Simulation summary

- C adatom on the Mo(110) surface with an initial O areal density of 10.7 nm⁻², surface cell area 1.12 nm²: RPBE//rev-vdW-DF2 (remark: the same calculation in rev-vdW-DF2 missed its lab check on clean surfaces; the layer has a lower arrangement that the search missed) E_f (vs. CH4(g), H2(g)) 1.47 eV, change in adsorption energy relative to the clean surface (positive = weaker binding) 0.19 eV
- Al(C2H5)3F on the Al-terminated (110) surface of Al3Ta: optB88-vdW//rev-vdW-DF2 (remark: the same calculation in rev-vdW-DF2 missed its lab check) energy of formation from Al(s), CH4(g), HF(g) and H2(g) 0.76 eV
- substitutional nitrogen impurity (N_O) in an amorphous oxide of In and Ga in the atomic ratio 1:5, O site initially coordinated by four Ga (1.89, 1.93, 2.06, 2.28 Å), Fermi level at the CBM, chemical potentials from ½N2 and ½O2: HSE06 hybrid DFT (remark: a learned potential made the glass; not checked against measurements, and a related check on crystals missed; a single hole may be bound too weakly; one site in one model) E_f (q = 0) 5.05 eV
- cyclo[CH2CH2CH2CHCHCH](ads) on Co(0001): r²SCAN+rVV10//rev-vdW-DF2 (remark: the same calculation in rev-vdW-DF2 missed its lab check) E_f (vs. CH4(g), H2(g)) 5.11 eV
- CH3CHC(C)O adsorbed on Ru(10-15): RPBE//rev-vdW-DF2 (remark: the same calculation in rev-vdW-DF2 missed its lab check) formation energy relative to CH4(g), H2O(g) and H2(g) 4.13 eV
- CHCHCHCC adsorbed on Si-terminated CoSi2(111) precovered with 16.1 Si per nm², 1.12 nm² cell: r²SCAN+rVV10//rev-vdW-DF2 (remark: the same calculation in rev-vdW-DF2 missed its lab check on clean surfaces) E_f (vs. CH4(g), H2(g)) 8.02 eV, change in adsorption energy relative to the clean surface (positive = weaker binding) 0.68 eV
- BH2(ads) on Rh(211): RPBE//rev-vdW-DF2 (remark: the same calculation in rev-vdW-DF2 missed its lab check) E_f (vs. BH3(g), H2(g)) -2.07 eV
- Mo((CH3)3CN) on the Si-terminated Mo5Si3(110) surface: optB88-vdW//rev-vdW-DF2 (remark: the same calculation in rev-vdW-DF2 missed its lab check) energy of formation from Mo(s), CH4(g), NH3(g) and H2(g) 2.55 eV
- F_O in amorphous In-Ga-Zn-O (In:Ga:Zn = 2:1:2), on a threefold O site with Ga (1.82, 1.85 Å) and Zn (1.98 Å) neighbors in the defect-free host, Fermi energy at the conduction band edge, with respect to ½F2 and ½O2: DD-PBE0 (remark: a learned potential made the glass; not checked against measurements; one site in one model) E_f (q = +1) -0.48 eV
- c-C(CCH3)CCHCHCH on NiAl(110) with mixed Al/Ni termination: rev-vdW-DF2 (remark: this method missed its lab check) E_f (vs. CH4(g), H2(g)) 8.10 eV
- CH3N(CH3)CHC(CH2)O adsorbed on δ-Ni2Si(100) (b < a < c setting) with Ni termination: r²SCAN+rVV10//rev-vdW-DF2 (remark: the same calculation in rev-vdW-DF2 missed its lab check) formation energy ΔEf with respect to gaseous CH4, H2O, NH3 and H2 4.70 eV
- Zn(hfac) adsorbed on Cu(111), hfac: hexafluoroacetylacetonate: RPBE//rev-vdW-DF2 (remark: the same calculation in rev-vdW-DF2 missed its lab check) formation energy relative to Zn(s), H2O(g), CH4(g), HF(g) and H2(g) 10.54 eV
- Al(CH2CHCH2)I/CoAl(110) with mixed Al/Co termination: rev-vdW-DF2 (remark: this method missed its lab check) energy of formation from Al(s), CH4(g), HI(g) and H2(g) -0.47 eV
- Hf(CH3)2Cp adsorbed on Si-terminated HfSi(210) (axes b < c < a): r²SCAN+rVV10//rev-vdW-DF2 (remark: the same calculation in rev-vdW-DF2 missed its lab check) E_form (ref. Hf(s), CH4(g), H2(g)) 4.50 eV
- Al(CH3CH(CH2)CH3)Cp adsorbed on Al/Rh-terminated RhAl(110): r²SCAN+rVV10//rev-vdW-DF2 (remark: the same calculation in rev-vdW-DF2 missed its lab check) E_form (ref. Al(s), CH4(g), H2(g)) 6.47 eV
- F_i in a-In-Ga-Zn-O (In:Ga:Zn = 1:3:2), site of a twofold-coordinated fluoride anion at charge -1, F–Ga and F–Zn distances of 1.93 and 2.34 Å respectively, Fermi energy at the conduction band edge, with respect to ½F2: HSE06 hybrid DFT (remark: a learned potential made the glass; not checked against measurements; one site in one model) E_f (q = -1) -3.57 eV
- CNH2/Ti5Si3(0001) with mixed Si/Ti termination: optB88-vdW//rev-vdW-DF2 (remark: the same calculation in rev-vdW-DF2 missed its lab check; the program warned about an electronic state) formation energy relative to CH4(g), NH3(g) and H2(g) 0.24 eV
- hydrogen interstitial close to the amorphous HfO2/amorphous In2O3 interface, 6.8 Å inside a-In2O3 from interface 2, coordinated by 1 O (q = +1) or 2 In (q = -1), EF = EV of a-In2O3, H2 molecule reference: r2SCAN meta-GGA (remark: one site in one model; not checked against measurements) E_f (q = +1) -2.66 eV
- defect of charge +2 consisting of holes self-trapped as a peroxide in amorphous InGaZnO4 obtained by cooling at 3 kelvin per picosecond, on atoms within a few Å of an O site at the top of the valence band, originally bonded to Ga at 1.82 Å, Zn at 1.98 Å, Zn at 2.02 Å, Zn at 2.11 Å, Fermi level at the conduction band minimum, against the perfect film: HSE06 hybrid DFT (remark: a learned potential made the glass; not checked against measurements, and a related check on crystals missed; one site in one model) E_f (q = +2) 3.29 eV
- CCCCC on the Ru/Si-terminated CsCl-type RuSi(110) surface: optB88-vdW//rev-vdW-DF2 (remark: the same calculation in rev-vdW-DF2 missed its lab check) E_f (vs. CH4(g), H2(g)) 10.22 eV
- oxygen interstitial defect in a-In-Zn-O, In/Zn = 5/1, at a site where it rests at charge 0 as a peroxide ion, with O bonded to In at 2.31 Å, In at 2.36 Å, In at 2.42 Å, and O bonded to Zn at 2.06 Å, In at 2.20 Å, In at 2.39 Å, Fermi level at the conduction band minimum, against ½O2: HISS (remark: a learned potential made the glass; not checked against measurements, and a related check on crystals missed; one site in one model) E_f (q = 0) 0.14 eV, E_f (q = -2) -1.32 eV
- adsorbed cyclo[CH(SiCl)CHCHCHCH] on the Si-terminated tetragonal MoSi2(112) surface: rev-vdW-DF2 (remark: this method missed its lab check; the surface itself rearranges) formation energy ΔEf with respect to gaseous HCl, SiH4, CH4 and H2 3.44 eV
- O vacancy near where SiO2 meets the (11-20) face of 4H-SiC, 1.7 Å into the amorphous SiO2 from interface 2, at a site bonded to 2 Si, Fermi level at the VBM of 4H-SiC, against O2 molecules: HISS (remark: one site in one model; the carrier is trapped on other atoms nearby; the defect moves or rebonds away from this site; not checked against measurements) E_f (q = -2) 14.04 eV
- AlI2 on the Al-terminated (110) surface of Al3Ti: RPBE//rev-vdW-DF2 (remark: the same calculation in rev-vdW-DF2 missed its lab check) E_form (ref. Al(s), HI(g), H2(g)) -2.91 eV